formula, space group, case, functional, remark, result
Hg2ZnTe3, -, "(010) film, about 13 Å thick ({110} on the underlying cubic axes), with S for the outermost Te", r²SCAN+D3(BJ)-ATM, -, ionization potential 5.2 eV
trigonal Ga3AlN4, No. 156, "oxygen replacing nitrogen (O_N) (site 3 of 4), 1 in 16", SevenNet-0 (machine-learned potential), -, substitution energy -1.6 eV
orthorhombic V2WGe6(001) surface, No. 21, 6.6 Å film, DFT-PBE, -, density of states within about 0.2 eV of the Fermi level 1.200 states/eV per atom
orthorhombic K2S3, No. 36, -, DFT-PBEsol, -, mean electronic relative permittivity 4.386; long-wavelength refractive index (mean over directions) 2.094
cubic Ta(110) surface, No. 229, 18.6 Å film, DFT (r2SCAN), -, density of states within about 0.2 eV of the Fermi level 1.228 states/eV per atom
trigonal Ta2W2Se7Te, No. 156, "iodine replacing selenium (I_Se) (site 5 of 7), 1 in 21", PBE+D3(BJ), -, density of states within about 0.4 eV of the Fermi level 0.404 states/eV per atom
monoclinic Al2GeSiO7, No. 8, -, rigid-ion Morse (force field), -, volume 10 Å³ per atom
Mo, -, "(001) film, about 8 Å thick, with W for the outermost Mo", MS2, -, work function 4.3 eV
BiSb, R3m, "(11-20) surface, 11.2 Å film", LAK, -, ionization potential 4.4 eV
hexagonal RbBa2PCl2, No. 187, -, DFT-PBEsol, -, formation energy -1.7 eV per atom
tetragonal Cs2InAlBr4Cl2, No. 139, -, DFT-PBE, -, mean electron effective mass 0.38 electron masses
rhombohedral GaVC2(11-20) surface, No. 160, 6.5 Å film, MACE-MPA-0 (machine-learned potential), -, surface energy 1.7 J/m²
hexagonal CsMnI3, No. 194, "potassium replacing cesium (K_Cs), 1 in 6", DFT (r2SCAN), -, theoretical widest gap near the Fermi level 2.794 eV; theoretical gap between filled and empty levels 2.794 eV
trigonal SnSi4C3Ge2, No. 156, "neutral germanium vacancy (V_Ge) (3-fold site), 30-atom cell, from the pure elements", DFT-PBEsol, doubtful, formation energy -0.8 eV
cubic Bi7Si, No. 221, -, revPBE, doubtful: it includes the strain energy of another functional's geometry, energy of mixing from Si and Bi in the Pm-3m structure 139.2 meV/atom
Al4PN3, P-43m, -, DFT-PBEsol, -, density 2.975 g/cm³; mean distance to the nearest neighbour 1.992 Å; lattice constant a 4.657 Å; mean distance from N to its 4 nearest neighbours 1.963 Å; mean distance from P to its 4 nearest neighbours 2.200 Å